reaction Al(CH3)2(Cp)* → Al(CH3)(Cp)* + CH3* on Al-terminated NiAl(100) | optB88-vdW//rev-vdW-DF2 (remark: the same calculation in rev-vdW-DF2 missed its lab check) | energy of the transition state relative to the gas-phase reactant: -2.30 eV
CH<sub>3</sub>OH* decomposition to CH<sub>3</sub>O* + H* over Ir(211) in the presence of coadsorbed ethylcyclopentadienyl (EtCp) at 1.6 nm⁻², slab area 1.82 × 10⁻¹⁴ cm² per cell | optB88-vdW//rev-vdW-DF2 (remark: the same calculation in rev-vdW-DF2 missed its lab check on clean surfaces' barriers; any barrier to entering the layer is left out) | energy of the transition state relative to the gas-phase reactant: -0.40 eV
the reaction CH3CH2OH* → CH2CH2OH* + H* on Mo(110) precovered with 2.3 acac per nm², 1.75 nm² cell, acac: acetylacetonate | r²SCAN+rVV10//rev-vdW-DF2 (remark: the same calculation in rev-vdW-DF2 missed its lab check on clean surfaces' barriers; the layer has a lower arrangement that the search missed; any barrier to entering the layer is left out) | energy of the transition state relative to the gas-phase reactant: -0.26 eV
Ru(dmpd)2* → Ru(CH<sub>3</sub>C(CH<sub>2</sub>)CHC(CH<sub>2</sub>)CH<sub>2</sub>)(dmpd)* + H* on Ru(10-15) at 5.9 CO per nm² precoverage, 1.69 nm² cell, dmpd: 2,4-dimethylpentadienyl | RPBE//rev-vdW-DF2 (remark: any barrier to entering the layer is left out) | energy of the transition state relative to the gas-phase reactant: 1.83 eV
Ru(CO)<sub>4</sub>* → Ru(CO)<sub>3</sub>* + CO* on H-precovered, Al-terminated RuAl(100) (13.0 H/nm²), slab area 1.07 × 10⁻¹⁴ cm² per cell | RPBE//rev-vdW-DF2 (remark: the saddle has no imaginary mode on a rigid slab; the layer rearranges into a higher form than its reference, and a lower one may exist) | energy of the transition state relative to the gas-phase reactant: -1.31 eV | energy of the transition state less that on the clean surface, both relative to the gas: 0.63 eV
SiH<sub>3</sub>N(CH<sub>3</sub>)<sub>2</sub>* → N(CH<sub>3</sub>)<sub>2</sub>* + SiH<sub>3</sub>* on Ta-precovered, Si-terminated TaSi<sub>2</sub>(10-12) (17.7 Ta/nm²), slab area 1.53 × 10⁻¹⁴ cm² per cell | optB88-vdW//rev-vdW-DF2 (remark: the same calculation in rev-vdW-DF2 missed its lab check on clean surfaces' barriers; the layer has a lower arrangement that the search missed; further bonds break past the saddle) | energy of the transition state relative to the gas-phase reactant: -3.30 eV
reaction Ni(tmeda)Cl2* → NiCl2* + tmeda* on Ni/Si-terminated NiSi(111) precovered with 7.8 Ni per nm², 1.54 nm² cell, tmeda: tetramethylethylenediamine | r²SCAN+rVV10//rev-vdW-DF2 (remark: the same calculation in rev-vdW-DF2 missed its lab check on clean surfaces' barriers; the path may rise further; only an estimate, as no saddle converged; may be bound too weakly, as this method favours another spin) | energy of the transition state relative to the gas-phase reactant: -2.27 eV
elementary step Rh(CH<sub>2</sub>CHCH<sub>2</sub>)(CO)<sub>2</sub>* → H* + Rh(CH<sub>2</sub>CHCH)(CO)<sub>2</sub>* on an Si-terminated MnP-type RhSi(011) slab (lattice setting b < a < c) carrying 12.6 preadsorbed Si per nm², slab area 1.58 × 10⁻¹⁴ cm² per cell | r²SCAN+rVV10//rev-vdW-DF2 (remark: the same calculation in rev-vdW-DF2 missed its lab check on clean surfaces' barriers; the surface itself rearranges; the search may have missed a lower arrangement of the layer) | energy of the transition state relative to the gas-phase reactant: -0.99 eV
the reaction N2H4* → NH2NH* + H* on Rh(211) precovered with 1.7 (MeCp) per nm², 1.78 nm² cell | optB88-vdW//rev-vdW-DF2 (remark: the same calculation in rev-vdW-DF2 missed its lab check on clean surfaces' barriers; the layer has a lower arrangement that the search missed; any barrier to entering the layer is left out) | energy of the transition state relative to the gas-phase reactant: -0.79 eV
the reaction TiBr4* → TiBr3* + Br* on Al-terminated Al3Ti(110) precovered with 17.1 H per nm², 1.4 nm² cell | RPBE//rev-vdW-DF2 (remark: the layer rearranges into a higher form than its reference, and a lower one may exist; the search may have missed a lower arrangement of the layer; any barrier to entering the layer is left out) | energy of the transition state relative to the gas-phase reactant: 0.49 eV
the reaction Al(CH3)3* → Al(CH3)2* + CH3* on Al/Co-terminated CoAl(110) precovered with 6.6 Cl per nm², 0.91 nm² cell | RPBE//rev-vdW-DF2 (remark: the saddle has no imaginary mode on a rigid slab; the layer rearranges into a higher form than its reference, and a lower one may exist; any barrier to entering the layer is left out; DFT didn't follow the whole path) | energy of the transition state relative to the gas-phase reactant: 1.32 eV
reaction Si<sub>2</sub>H<sub>6</sub>* → 2 SiH<sub>3</sub>* on Si-terminated tetragonal WSi<sub>2</sub>(112) precovered with 18.5 W per nm², slab area 1.24 × 10⁻¹⁴ cm² per cell | RPBE//rev-vdW-DF2 (remark: the layer is metastable; only an estimate, as no saddle converged; a reactant or product has no intact minimum) | energy of the transition state relative to the gas-phase reactant: -3.18 eV | energy of the transition state less that on the clean surface, both relative to the gas: -4.12 eV